Computed values

crystal	symmetry	functional	result
CoIrO4	Cmmm	hybrid DFT (HSE06)	largest absolute integrated magnetization in any Co atomic sphere 3.04 μB; largest absolute integrated magnetization in any Ir atomic sphere 0.72 μB
ordered CrSn0.5Ge0.5O4	C2/m, #12	hybrid DFT (HSE06)	largest absolute integrated magnetization in any Cr atomic sphere 1.75 μB
Ca3CoMnO6	C2/c	hybrid DFT (HSE06)	largest absolute integrated magnetization in any Mn atomic sphere 2.60 μB; largest absolute integrated magnetization in any Co atomic sphere 2.58 μB
In3WO7	P1	hybrid DFT (HSE06)	largest absolute integrated magnetization in any W atomic sphere 0.36 μB
Ag3IrCl2F6	C2/m, #12	hybrid DFT (HSE06)	largest absolute integrated magnetization in any Ir atomic sphere 0.81 μB; largest absolute integrated magnetization in any F atomic sphere 0.12 μB
Cu2Hg2SF6	Fd-3m, #227	hybrid DFT (HSE06)	largest absolute integrated magnetization in any Cu atomic sphere 0.86 μB
Zn2NiWO6	P2_1/c, #14	hybrid DFT (HSE06)	largest absolute integrated magnetization in any Ni atomic sphere 1.71 μB
AuCrO2	R-3m, #166	hybrid DFT (HSE06)	largest absolute integrated magnetization in any Cr atomic sphere 2.50 μB
ZrTaO4	P2_1/c, #14	hybrid DFT (HSE06)	largest absolute integrated magnetization in any Ta atomic sphere 0.32 μB
KNaPa2S5	I4/mcm, #140	hybrid DFT (HSE06)	largest absolute integrated magnetization in any Pa atomic sphere 0.85 μB
Ag2NiScF7	Imm2, #44	hybrid DFT (HSE06)	largest absolute integrated magnetization in any Ni atomic sphere 1.76 μB
Ca2ScWO6	P2_1/c, #14	hybrid DFT (HSE06)	largest absolute integrated magnetization in any W atomic sphere 0.42 μB
CaV3O8	C2/m, #12	hybrid DFT (HSE06)	largest absolute integrated magnetization in any V atomic sphere 0.78 μB
CaCuAs2O7	P2_1/c, #14	hybrid DFT (HSE06)	largest absolute integrated magnetization in any Cu atomic sphere 0.78 μB
BaRh(SO4)2	P-1	hybrid DFT (HSE06)	largest absolute integrated magnetization in any Rh atomic sphere 0.70 μB
Cs2NaMo3F12	R-3m, #166	hybrid DFT (HSE06)	largest absolute integrated magnetization in any Mo atomic sphere 1.69 μB